DFT results

[r2SCAN+rVV10] OH-terminated α-cristobalite SiO2(101) bearing 4.9 single Si–OH groups per square nanometer, surface O atom (bonded to H and Si, and to Ru of the adsorbate; level with the adsorbate-free surface's top heavy atom) beside the adsorbed product of the step O-Ru(C5H5)(CO)2* + H2O → O-Ru(OH)(CO)2* + CpH (earlier: RuCpEt(CO)2 binds at O-H and loses Et as C2H6), at a coverage of 0.61/nm² (remark: the product may have lower forms): bond length O-H = 0.97 Å, bond length O-Si = 1.68 Å, bond length O-Ru (to the adsorbate) = 2.25 Å
[r²SCAN] amorphous InGaZnO4 generated with a cooling rate of 270 K/ps, O atom (bonded to 3 In and 1 Zn; 2.51 Å from the defect) at an O vacancy (charge +2; the missing O was bonded to 1 In, 1 Ga and 1 Zn; nearest metals Ga at 1.7 Å, Zn at 2.4 Å, In at 2.9 Å, Zn at 3.1 Å and In at 3.6 Å) (remark: such values missed their lab check; a learned potential made the glass; the structure isn't a minimum in HSE06; the sign means little, as η is near 1): quadrupole coupling C_Q of ¹⁷O = 2.33 MHz, field-gradient asymmetry η = 0.98
[r²SCAN] Si substituting for Ru at the Σ5 (310)[001] symmetric tilt grain boundary in CsCl-type RuAl, 1.18 solute atoms per nm² (remark: not checked against measurements): segregation energy from the same sort of site in bulk RuAl (negative if bound) (most stable site) = -1.66 eV
[rev-vdW-DF2] parallel bilayer of HfS2 on H-MoTe2 in AbA BcA stacking, stacking sequence read from the bottom up, capital letters denote anions, lattice-matched by strain (remark: not checked against measurements; rough, as the gap is nearly or fully closed): electrostatic potential step (vacuum above minus below) = -289.8 mV, interlayer shear mode of rigid layers = 16.4 cm-1, interlayer breathing mode of rigid layers = 30.2 cm-1